compound & space group & case & functional & remark & result \\
\hline
rhombohedral hafnium gallium nitride Hf$_{5}$Ga$_{2}$N$_{3}$ & R-3m & neutral gallium-on-nitrogen antisite (site 1 of 2), 40-atom cell, from the pure elements & r2SCAN+SOC & doubtful: it includes the strain energy of another functional's geometry & defect formation enthalpy ΔH$_{f}$ 6.53 eV \\
(001)-oriented orthorhombic magnesium cadmium sulfide MgCd$_{2}$S$_{3}$ surface & Immm & 11.3 Å film & DFT-r2SCAN & - & surface energy γ 0.76 J m⁻² \\
InAl5P2Sb4 & Cm & Ga substituting for Al (site 2 of 5), 10% Ga & r2SCAN+D4 & - & calculated maximum gap around the Fermi energy 0.457 eV; calculated energy of the lowest unoccupied state relative to the highest occupied state 0.457 eV \\
monoclinic zirconium titanium platinum silicide ZrTi$_{3}$Pt$_{4}$Si$_{4}$ & Pm & substitutional magnesium on the titanium site (site 1 of 3), 1 in 6 & DFT-HSE06 & - & N(E) within ~0.4 eV of E$_{F}$ 0.300 states/eV per atom \\
InCr4NiSe8 & F-43m & neutral In interstitial, 28-atom cell & DFT-HSE06 & doubtful & total magnetization of the cell 24.89 μB; maximum local spin moment 3.436 μB \\
magnesium lanthanum palladium germanide MgLaPd$_{2}$Ge$_{2}$ & - & (10-10) film, about 8 Å thick (on the ordered crystal's own axes), with Ag for the outermost Pd & DFT-HSE06 & - & work function Φ 4.37 eV \\
MnFeCo2Ni4 & P-4m2 & Pd substituting for Ni (next to 4 Co, 2 Fe, 2 Mn and 4 Ni), 1 in 16 & r2SCAN+rVV10 & - & N(E) within ~0.4 eV of E$_{F}$ 0.658 states/eV per atom; spin polarization ratio near the Fermi energy -51.89 %; total magnetization of the cell 50.27 μB; maximum local spin moment 3.575 μB \\
Rh2Zn4GeSi & P-6m2 & Pt substituting for Rh (next to 3 Ge and 8 Zn), 1 in 8 & DFT-PBEsol & - & substitution energy E$_{sub}$ 0.08 eV \\